DFT results

formula; system; method; remark; l = 0 component of the spin population in the atom's PAW augmentation sphere [electrons]; n_p↑ − n_p↓ within the atomic PAW sphere [electrons]; d spin density integrated over the atom's PAW sphere [electrons]
InGaZnO₄ (amorphous, quench rate = 270 K/ps); "Ga atom (neighbours O at 1.84, 1.85, 1.86 and 1.93 Å; nearest metal Zn at 2.92 Å; 4.05 Å from the defect) at an O vacancy (charge +1; the missing O was bonded to 1 In and 2 Ga; nearest metals Ga at 1.5 Å, Ga at 1.7 Å, In at 2.4 Å, In at 3.4 Å and In at 3.7 Å)"; DFT (r2SCAN); "a learned potential made the glass; this form is never the stable one in HSE06"; 0.005; 0.006; 0.002